First-principles data

As measured, Na2S2 (β, P-62m) has a formation enthalpy of -397.06 kJ/mol, or -1.0288 eV/atom (single crystal, 298.15 K).
Q: What does r²SCAN give for Na2S2 (P2_1/c)?
A: The formation energy per atom is -0.97 eV/atom.